{"compound": "LiTaCoAl", "space_group": "F-43m", "system": "neutral Ta-on-Li antisite, 32-atom cell", "method": "r²SCAN+rVV10", "computed energy separation between the highest filled and lowest empty states [eV]": 0.000}
{"compound": "hexagonal TiNiSi", "space_group": "P-62m", "system": "neutral nickel vacancy defect, 27-atom host supercell, chemical potentials taken from the elemental phases", "method": "GGA-PBEsol", "E_form [eV]": 2.67}
{"compound": "tetragonal Mn2Rh4AlSi", "space_group": "P4/mmm", "method": "SOGGA", "remark": "doubtful: it includes the strain energy of another functional's geometry", "formation energy referenced to the Fm-3m phases of MnRh2Al and MnRh2Si [meV atom⁻¹]": -28.70}
{"compound": "trigonal PdAuSb2", "space_group": "P-3m1", "system": "(10-10) facet, 11.1 Å thick film", "method": "GGA-PBEsol", "workfunction [eV]": 4.56}
{"compound": "monoclinic Sr2Ag2Ge", "space_group": "C2/c", "method": "r²SCAN", "unit-cell edge length a [Å]": 10.25, "cell length b [Å]": 6.000, "lattice parameter c [Å]": 8.677, "mass density [g/cm³]": 5.968, "mean nearest-neighbour (NN) spacing [Å]": 2.968, "angle β between the conventional lattice vectors a and c [degrees]": 104.7}
{"compound": "orthorhombic Mg2SiO4", "space_group": "Cmc2_1", "system": "carbon at the oxygen position (site 1 of 4), 1-in-24 replacement", "method": "DFT-LDA", "remark": "doubtful: it includes the strain energy of another functional's geometry", "substitution energy [eV]": 9.12}
{"compound": "monoclinic La4PtSeS2", "space_group": "P2/m", "system": "nitrogen at the sulfur position (site 1 of 2), 1-in-8 replacement", "method": "GGA-PBEsol", "substitution energy [eV]": 2.15}
{"compound": "tetragonal Ti3VFe4", "space_group": "P4/mmm", "method": "r²SCAN+rVV10", "remark": "doubtful", "DOS within ~0.4 eV of EF [states/eV per atom]": 0.646, "spin polarisation in the vicinity of the Fermi level [%]": -0.94, "largest on-site spin moment [Bohr magnetons]": 2.292}
{"compound": "Pd6Al5", "space_group": "C2/m", "method": "HSE", "DOS within ~0.4 eV of EF [states/eV per atom]": 0.301}
{"compound": "3R-WSe2", "space_group": "R3m", "method": "r²SCAN+D3(BJ)", "G_Hill [GPa]": 37.08, "Young's modulus (Voigt–Reuss–Hill average) [GPa]": 90.26, "C11 [GPa]": 203.9, "C12 [GPa]": 43.11, "C13 [GPa]": 13.66, "C33 [GPa]": 48.46, "experiment": "WSe2 (P63/mmc): Young's modulus 258.6 GPa (monolayer)"}
{"compound": "orthorhombic SnPtS2Te2", "space_group": "Imm2", "method": "optPBE-vdW", "cell volume per atom [Å3/atom]": 27.3}
{"compound": "Ir4CuGa3", "space_group": "I4/mmm", "system": "neutral Ga-on-Cu antisite, 32-atom cell", "method": "HSE", "DOS within ~0.4 eV of EF [states/eV per atom]": 0.179}
{"compound": "trigonal Cd2ZnS2Te", "space_group": "P3m1", "system": "indium at the cadmium position (next to 4 S), 1-in-8 replacement", "method": "r²SCAN", "computed energy separation between the highest filled and lowest empty states [eV]": 0.000}
{"compound": "trigonal YScCu2Ga2", "space_group": "P-3m1", "method": "HSE03", "DOS within ~0.4 eV of EF [states/eV per atom]": 0.414}
{"compound": "orthorhombic LaNi2GeN", "space_group": "Cmcm", "system": "(100) facet, 5.5 Å thick film", "method": "vdW-DF-C09", "remark": "doubtful: it includes the strain energy of another functional's geometry", "specific surface energy [J/m2]": 2.13}
{"compound": "triclinic MgGaAlSe2Te2", "space_group": "P1", "system": "bismuth at the selenium position (site 1 of 2), 1-in-10 replacement", "method": "PET-OMat-S (machine-learned potential)", "substitution energy [eV]": 2.38}
{"compound": "orthorhombic Ta4Mo2ZnGa3", "space_group": "Amm2", "method": "BLYP", "remark": "doubtful: it includes the strain energy of another functional's geometry", "formation energy referenced to the P4/mbm phases of Ta2MoGa2 and Ta2MoZn2 [meV atom⁻¹]": -23.24}
{"compound": "tetragonal TlAlPo2", "space_group": "I4/mcm", "method": "PET-MAD-S 1.6 (machine-learned potential)", "remark": "without LO-TO splitting", "highest optical phonon frequency at Γ [cm^-1]": 321}
{"compound": "RhCo", "space_group": "C2/m", "system": "(001) surface, 4.3 Å film", "method": "GGA-PBEsol", "DOS within ~0.2 eV of EF [states/eV per atom]": 1.638, "spin polarisation in the vicinity of the Fermi level [%]": -31.56, "largest on-site spin moment [Bohr magnetons]": 1.881}
{"compound": "orthorhombic Hf2NiC", "space_group": "Cmcm", "method": "HISS", "computed band gap [eV]": 0.00}
{"compound": "orthorhombic Pt5Ni", "space_group": "Cmmm", "system": "(010) facet, 11.6 Å thick film", "method": "MEAM (force field)", "specific surface energy [J/m2]": 2.13}
{"compound": "rhombohedral Ti3In2", "space_group": "R-3m", "system": "(10-11) facet, 3.9 Å thick film", "method": "MACE-MPA-0 (machine-learned potential)", "specific surface energy [J/m2]": 1.24}
{"compound": "KLiZnTe2", "space_group": "I-4m2", "system": "neutral K vacancy, 25-atom cell, from the pure elements", "method": "GGA-PBEsol", "E_form [eV]": 2.73}
{"compound": "triclinic AgZnGaS3", "space_group": "P1", "method": "HSEsol", "E_onset (α = 10 μm⁻¹) [eV]": 3.708, "R at 589 nm [%]": 19.67, "index of refraction at 589 nm": 2.591, "k at 589 nm": 0.070, "index of refraction at 193 nm": 2.611, "k at 193 nm": 1.455}
{"compound": "triclinic Co2Sn13", "space_group": "P-1", "system": "lead at the tin position (site 1 of 7), 1-in-26 replacement", "method": "MACE-MPA-0 (machine-learned potential)", "substitution energy [eV]": 0.34}
{"compound": "tetragonal Li2BaSiTe4", "space_group": "I-42m", "system": "(100) facet, 15.0 Å thick film", "method": "HSE", "electron affinity (EA) [eV]": 4.11}
{"compound": "monoclinic HfTe4", "space_group": "C2/c", "method": "DFT-LDA", "DOS within ~0.4 eV of EF [states/eV per atom]": 0.274}
{"compound": "tetragonal AgGa3As2Se2", "space_group": "P-4m2", "system": "calcium at the silver position, 1-in-4 replacement", "method": "r²SCAN", "substitution energy [eV]": -2.41}
{"compound": "tetragonal Ba2Pd4CuSn3", "space_group": "P-4m2", "system": "cesium at the barium position, 1-in-8 replacement", "method": "r²SCAN", "DOS within ~0.4 eV of EF [states/eV per atom]": 0.541}
{"compound": "tetragonal SrRhCoSn2", "space_group": "P4/nmm", "method": "GGA-PBEsol", "computed band gap [eV]": 0.00}
{"compound": "ScZnIn2", "space_group": "Cmcm", "system": "(001) surface, 7.4 Å film", "method": "HSE", "computed band gap [eV]": 0.00}
{"compound": "InGa3Se4", "system": "Si substituting for Ga (site 1 of 3) in a sheet, 5.56% Si", "method": "DFT-LDA", "remark": "doubtful", "workfunction [eV]": 3.97}